Simulation summary

We ran DFT-r2SCAN on MgPt7 [Fm-3m, cubic] and found that its states at Fermi level with spin-orbit coupling is 1.07 per eV per atom and its cohesive energy with spin-orbit coupling is 5.05 eV/atom.

We ran DFT-r2SCAN on ScSbSe [P4/nmm, tetragonal] and found that its states at Fermi level with spin-orbit coupling is 0.40 per eV per atom.

We ran DFT-r2SCAN on Ca2CuAu4Ga3 [P-4m2, tetragonal] and found that its states at Fermi level with spin-orbit coupling is 0.41 per eV per atom.

When Y2CuSn4 [Amm2, orthorhombic] is calculated with DFT-r2SCAN, the states at Fermi level with spin-orbit coupling is 0.29 per eV per atom.